We ran HSE on BaGe2O5 (space group C2/c, no. 15) and found that its density ρ is 5.826 g/cc, its nearest-neighbor distance averaged over all atoms is 1.887 Å, its lattice parameter a is 6.949 Å, its lattice constant b is 9.234 Å, its c is 6.983 Å and its angle between the a and c axes of the conventional cell is 112.7 °.